We ran DD-r2SCANH with spin-orbit coupling on Cd$_2$ZnSe$_3$ in Cc, no. 9 and found that its difference between the lowest direct and fundamental band gaps (E$_{dir}$ − E$_g$) in DD-r2SCANH is 0.00 eV.

When FeSi-type ruthenium monosilicide is calculated with DD-r2SCANH with spin-orbit coupling, the difference between the lowest direct and fundamental band gaps (E$_{dir}$ − E$_g$) in DD-r2SCANH is 0.10 eV.

We ran DD-r2SCANH with spin-orbit coupling on Bi$_2$Si$_2$O$_7$ in C2/m, no. 12 and found that its difference between the lowest direct and fundamental band gaps (E$_{dir}$ − E$_g$) in DD-r2SCANH is 0.05 eV.

When BiTa$_3$O$_9$ in Pnma, no. 62 is calculated with DD-r2SCANH with spin-orbit coupling, the difference between the lowest direct and fundamental band gaps (E$_{dir}$ − E$_g$) in DD-r2SCANH is 0.00 eV.